First-principles data

| Crystal | Case | Method | Spontaneous polarization (half the charge switched along c) [μC/cm²] |
|---|---|---|---|
| Mg-substituted wurtzite BeO (16.7% cation-site substitution) | 0 GPa, one Be40Mg8O48 quasirandom supercell, spatially uniform +P to −P switching through P6_3/mmc | GGA-PBEsol | 111.1 |